Q: What does DFT (r2SCAN) give for Ta2Mn3Ru [#194] (remark: metallic, and in good metals electrons carry most of the heat)?
A: The bulk over shear modulus is 1.60, the longitudinal sound speed is 5.18 km/s, the transverse sound speed is 3.02 km/s, the mean sound speed is 3.35 km/s, the Debye temperature is 411 K and the minimum lattice thermal conductivity is 1.1 W/(m K).

Task: estimate the r²SCAN+rVV10 result for AgSn3Se6 [#146] (remark: metallic, and in good metals electrons carry most of the heat).
Answer: bulk over shear modulus 2.71, longitudinal sound speed 3.50 km/s, transverse sound speed 1.74 km/s, mean sound speed 1.95 km/s, Debye temperature 197 K and minimum lattice thermal conductivity 0.44 W/(m K)